zinc telluride (ZnTe) [F-43m], ε_biax = -0.5% in the (001) plane
functional: PBE
total energy per atom referenced to zero strain: 0.325 meV/atom
mean in-plane stress σ_∥ (positive = tensile): -0.300 GPa